Calculations on NiPdGe2 (P21/m) with r²SCAN yield a r2SCAN-calculated fluorine adsorption energy ΔE_F of -0.743 eV.